Calculated properties

According to GGA-PBEsol, GaIn<sub>6</sub>Mg<sub>5</sub> in Immm has a volume of 22.3 Å³/atom.
According to GGA-PBEsol, Nb2MnIn in P4/mmm has a volume of 16.5 Å³/atom.